Computed values

Crystal; Case; Method; Bader charge of Ce (one atom 4.7 Å from the defect's centre) [e]; Bader charge of Ce (one atom 4.8 Å from the defect's centre) [e]; Bader charge of Ce (mean over 3 atoms 4.9 Å from the defect's centre) [e]; Bader charge of Ce (one atom 5.6 Å from the defect's centre) [e]; Bader charge of Ce (one atom 5.7 Å from the defect's centre) [e]
cubic CeO2; vacancy–Sc complex (Va_O–Sc_Ce), q = +1; r2SCAN; 2.39; 2.39; 2.39; 2.39; 2.39